First-principles data

At the r2SCAN+rVV10 level, Cl₂ on fluorinated wurtzite ZnO(101̄0) with 11.9 F/nm² (coverage 0.75 per nm², intact) (remark: the surface is metastable, as it has a lower form) shows a shortest Cl(adsorbate)-Zn(surface) bond length of 2.83 Å and a largest change in Cl-Cl bond length on adsorption of 0.009 Å.